First-principles data

| Formula | Symmetry | Case | Functional | Remark | Result | measured |
|---|---|---|---|---|---|---|
| NbMoRhAl5 | Pmm2 | - | TPSS | - | density of states within about 0.2 eV of the Fermi level 0.553 states/eV per atom | - |
| Mo₅W₃ | C2, #5 | on the lattice of Ta3Mo5 | r²SCAN+SOC | - | density of states within about 0.2 eV of the Fermi level 0.492 states/eV per atom | - |
| GaNi₂Ca | R-3m, #166 | - | M06-SX | - | density of states within about 0.2 eV of the Fermi level 0.360 states/eV per atom; mean Fermi velocity 7.302 10⁵ m/s | - |
| CdIrSr₂ | Cm, #8 | +2.25% biaxial strain in the (001) plane, other dimensions held | HSE06 hybrid DFT | - | density of states within about 0.2 eV of the Fermi level 0.629 states/eV per atom; mean Fermi velocity 4.498 10⁵ m/s; energy relative to the unstrained cell 12.13 meV/atom; mean in-plane stress, positive in tension 2.328 GPa | - |
| AlB2-type ZrB₂ | - | +1% biaxial strain in the (10-10) plane, other dimensions held | SCAN | - | density of states within about 0.2 eV of the Fermi level 0.100 states/eV per atom; energy relative to the unstrained cell 3.964 meV/atom; mean in-plane stress, positive in tension 6.056 GPa | - |
| PdLaGe₂Si | I4mm, #107 | -1% biaxial strain in the (100) plane | OFR2 | - | density of states within about 0.2 eV of the Fermi level 0.268 states/eV per atom; energy relative to the unstrained cell 1.833 meV/atom; mean in-plane stress, positive in tension -1.300 GPa | - |
| In₅CuCa | P4/mmm, #123 | - | HSE06 hybrid DFT | - | density of states within about 0.2 eV of the Fermi level 0.381 states/eV per atom | - |
| Ag₂ScSi₂ | I4/mmm, #139 | - | optPBE-vdW | - | density of states within about 0.2 eV of the Fermi level 0.286 states/eV per atom | - |
| SnIn₂Hf | I-4m2, #119 | - | HSE06 hybrid DFT | - | density of states within about 0.2 eV of the Fermi level 0.312 states/eV per atom; mean Fermi velocity 6.078 10⁵ m/s; shear modulus (Hill average) 34.31 GPa; Young's modulus (Hill average) 90.50 GPa; elastic constant C11 120.6 GPa; elastic constant C12 75.76 GPa | - |
| ZnVGe | P4/nmm | - | DFT (PBEsol) | - | density of states within about 0.2 eV of the Fermi level 0.510 states/eV per atom; shear modulus (Hill average) 50.22 GPa; Young's modulus (Hill average) 133.2 GPa; elastic constant C11 163.5 GPa; elastic constant C12 127.0 GPa; elastic constant C13 69.90 GPa | - |
| SnNiPd₂ | Fm-3m, #225 | - | r²SCAN+rVV10 | - | density of states within about 0.2 eV of the Fermi level 0.550 states/eV per atom; mean Fermi velocity 6.293 10⁵ m/s | - |
| Cu₄AlTa | F-43m, #216 | - | DFT-LDA | - | density of states within about 0.2 eV of the Fermi level 0.866 states/eV per atom | - |
| LiAu2Si | Fm-3m | - | WC | - | density of states within about 0.2 eV of the Fermi level 0.267 states/eV per atom; mean Fermi velocity 9.406 10⁵ m/s; shear modulus (Hill average) 34.87 GPa; Young's modulus (Hill average) 95.06 GPa; elastic constant C11 136.2 GPa; elastic constant C12 105.3 GPa | - |
| GaRuSr | P4/nmm, #129 | - | MS-B86bl | - | density of states within about 0.2 eV of the Fermi level 0.581 states/eV per atom | - |
| AuIrSc₄ | P4/mmm, #123 | on the lattice of Ti4IrAu | HSE06 hybrid DFT | - | density of states within about 0.2 eV of the Fermi level 0.221 states/eV per atom; spin polarisation near the Fermi level 19.20 %; largest spin moment on one atom 0.651 μB | - |
| MnTe | F-43m | - | TM | not the ground state | density of states within about 0.2 eV of the Fermi level 0.350 states/eV per atom; mean Fermi velocity 1.706 10⁵ m/s; spin polarisation near the Fermi level -67.36 %; largest spin moment on one atom 4.365 μB | MnTe (NiAs type, P63/mmc): ordered moment = 5 μB (for Mn) |
| Hg₄MgO₅ | I4/m, #87 | on the lattice of MgCd4O5 | DFT (PBEsol) | - | density of states within about 0.2 eV of the Fermi level 0.252 states/eV per atom | - |
| PbTa₂ | I4/mmm, #139 | -1.2% biaxial strain in the (110) plane | DFT (PBEsol) | - | density of states within about 0.2 eV of the Fermi level 0.414 states/eV per atom; mean Fermi velocity 5.225 10⁵ m/s; energy relative to the unstrained cell 5.781 meV/atom; mean in-plane stress, positive in tension -4.059 GPa | - |
| In₄NP₃ | R3m, #160 | +1% biaxial strain in the (0001) plane | r²SCAN+SOC | doubtful: the average over energy may be far from the value at the Fermi level itself, and can even change the other way | density of states within about 0.2 eV of the Fermi level 0.041 states/eV per atom | - |
| RuCo₂Si₂ | I4/mmm, #139 | - | DFT-LDA | - | density of states within about 0.2 eV of the Fermi level 1.264 states/eV per atom | - |
| IrNiRu | I4mm, #107 | - | TM | - | density of states within about 0.2 eV of the Fermi level 1.278 states/eV per atom; mean Fermi velocity 3.677 10⁵ m/s | - |
| TaGe2 | P6222 | at 15 GPa | DFT-LDA | - | density of states within about 0.2 eV of the Fermi level 0.357 states/eV per atom | - |
| MgScAuCu | F-43m | - | LDA (VWN) | - | density of states within about 0.2 eV of the Fermi level 0.594 states/eV per atom; mean Fermi velocity 5.730 10⁵ m/s | - |
| Ir₅Ta | Cmmm, #65 | -0.75% biaxial strain in the (001) plane | HSE06 hybrid DFT | - | density of states within about 0.2 eV of the Fermi level 0.384 states/eV per atom; energy relative to the unstrained cell 3.466 meV/atom; mean in-plane stress, positive in tension -5.245 GPa | - |